Computed values

We ran SG4 on a neutral vacancy on the germanium sublattice (V(Ge)) (site 1 of 3) in InPt3La2Ge4 [P-4m2] (30-atom host supercell) and found that its density of states N(E) averaged over approximately EF ± 0.4 eV is 0.391 states/eV per atom. When platinum substituting for zinc (Pt(Zn)) (6-fold site) in Zn3Hf3N [Fd-3m] (sublattice concentration 1/12) is calculated with r2SCAN, the density of states N(E) averaged over approximately EF ± 0.4 eV is 0.531 states/eV per atom. When nickel substituting for manganese (Ni(Mn)) in Pt3MnY2Si4 [P-4m2] (sublattice concentration 1/4) is calculated with HSE12s, the density of states N(E) averaged over approximately EF ± 0.4 eV is 0.302 states/eV per atom, the DOS spin polarization near EF is -2.95 %, the total spin moment per cell is 13.38 Bohr magnetons and the maximum atom-resolved spin moment is 4.261 Bohr magnetons. When Co5Rh3 [P2/m] is calculated with r2SCAN, the density of states N(E) averaged over approximately EF ± 0.4 eV is 0.946 states/eV per atom, the DOS spin polarization near EF is -59.39 % and the maximum atom-resolved spin moment is 2.128 Bohr magnetons. When PtV [P4/mmm] is calculated with HSE06, the density of states N(E) averaged over approximately EF ± 0.4 eV is 0.469 states/eV per atom. When Fe2Ga [P21/m] is calculated with r2SCAN, the density of states N(E) averaged over approximately EF ± 0.4 eV is 0.461 states/eV per atom, the DOS spin polarization near EF is -27.17 % and the maximum atom-resolved spin moment is 2.768 Bohr magnetons. We ran HSE06 on a neutral vacancy on the silver sublattice (V(Ag)) (4-fold site) in AgCsCl3 [I4/mmm] (40-atom host supercell) and found that its density of states N(E) averaged over approximately EF ± 0.4 eV is 0.240 states/eV per atom. We ran PBEsol on Ni3NbCa2As4 [P-4m2] and found that its density of states N(E) averaged over approximately EF ± 0.4 eV is 0.492 states/eV per atom. When a neutral Se vacancy (site 5 of 6) in TaMo3Se6Te2 [P1] (24-atom cell) is calculated with r2SCAN, the density of states N(E) averaged over approximately EF ± 0.4 eV is 0.145 states/eV per atom. We ran PBEsol on a neutral iron antisite on the zinc site (Fe(Zn)) in GaZnFe4C2 [P-6m2] (32-atom host supercell) and found that its density of states N(E) averaged over approximately EF ± 0.4 eV is 0.750 states/eV per atom, its DOS spin polarization near EF is -51.57 %, its total spin moment per cell is 20.4 Bohr magnetons and its maximum atom-resolved spin moment is 2.883 Bohr magnetons. When a neutral nickel antisite on the germanium site (Ni(Ge)) in NiInGe [F-43m] (24-atom host supercell) is calculated with BEEF-vdW, the density of states N(E) averaged over approximately EF ± 0.4 eV is 0.500 states/eV per atom. We ran HSE06 on strontium substituting for barium (Sr(Ba)) in Al2PdPtBa [Cmme] (sublattice concentration 1/6) and found that its density of states N(E) averaged over approximately EF ± 0.4 eV is 0.474 states/eV per atom.